WAs2 (C2/m), Ir substituting for W, 1 in 12 | rev-vdW-DF2 | density of electronic states g(E) within roughly 0.4 eV on either side of the Fermi level 0.416 states/eV per atom
TaRu5 (C2/c) | HSE06 | density of electronic states g(E) within roughly 0.4 eV on either side of the Fermi level 0.771 states/eV per atom
ScRhPt2 (P4/mmm) | LDA | density of electronic states g(E) within roughly 0.4 eV on either side of the Fermi level 0.808 states/eV per atom
TaMoSe2Te2 (P3m1) | HSE06 | density of electronic states g(E) within roughly 0.4 eV on either side of the Fermi level 0.205 states/eV per atom | spin polarization P close to the Fermi level -28.37 %
InB4N4P (R3m) | HSEsol | density of electronic states g(E) within roughly 0.4 eV on either side of the Fermi level 0.111 states/eV per atom
W5Sn (Cmmm) | TM | density of electronic states g(E) within roughly 0.4 eV on either side of the Fermi level 0.701 states/eV per atom
ScAg2Sb (P4/mmm), Hf substituting for Sc, 1 in 8 | r²SCAN+D3(BJ)-ATM+SOC | density of electronic states g(E) within roughly 0.4 eV on either side of the Fermi level 0.290 states/eV per atom
CaPtAuAl2 (P4/nmm) | optB88-vdW | density of electronic states g(E) within roughly 0.4 eV on either side of the Fermi level 0.502 states/eV per atom
Zr2TiNb3N6 (P3m1) | r2SCAN | density of electronic states g(E) within roughly 0.4 eV on either side of the Fermi level 0.342 states/eV per atom
WMoAl10 (P312), neutral Al vacancy (site 1 of 5), 36-atom cell | r2SCAN (remark: doubtful: the average over energy may be far from the value at the Fermi level itself, and can even change the other way) | density of electronic states g(E) within roughly 0.4 eV on either side of the Fermi level 0.296 states/eV per atom
Sr6PdZn (P-31c), nickel substitutional on palladium (NiPd), 1 in 4 | HISS | density of electronic states g(E) within roughly 0.4 eV on either side of the Fermi level 0.761 states/eV per atom
MnFe3Ni2 (P4mm) | HSE06 | density of electronic states g(E) within roughly 0.4 eV on either side of the Fermi level 0.366 states/eV per atom | spin polarization P close to the Fermi level -38.31 % | largest single-site spin moment (m_max) 3.736 μ_B
TaNbC (P3m1) | HSE06 | density of electronic states g(E) within roughly 0.4 eV on either side of the Fermi level 0.227 states/eV per atom
Sc6Co3AsP2 (C2) | r2SCAN | density of electronic states g(E) within roughly 0.4 eV on either side of the Fermi level 0.660 states/eV per atom | Hill shear modulus 61.73 GPa | polycrystalline Young's modulus (Hill) 156.8 GPa | energy relative to the composition-weighted average of Sc2CoAs and Sc2CoP in their Amm2 forms 2.464 meV atom⁻¹ | Poisson's ratio (Hill) 0.270 | longitudinal wave speed c_L in a polycrystal 6.375 km s⁻¹
In5Al2N3As4 (R3m), Mg substituting for In (site 5 of 5), 1 in 15 | SG4 | density of electronic states g(E) within roughly 0.4 eV on either side of the Fermi level 0.099 states/eV per atom
Sr8BiSb5 (I-4), neutral O interstitial, 28-atom cell | PBEsol | density of electronic states g(E) within roughly 0.4 eV on either side of the Fermi level 0.542 states/eV per atom